Calculations on BaAl₂Se₄ (space group Cccm, #66) with r2SCAN+rVV10 yield a bulk modulus K of 33 GPa.
Calculations on strontium zinc oxide (space group Pnma, #62) with r2SCAN+rVV10 yield a bulk modulus K of 106 GPa.
Calculations on calcium-ferrite-type CaGa2O4 (space group Pnma) with r2SCAN yield a bulk modulus K of 190 GPa.
With r2SCAN, we obtain for Mg₂WMoN₄ (space group P6̄m2, #187) a bulk modulus K of 272 GPa.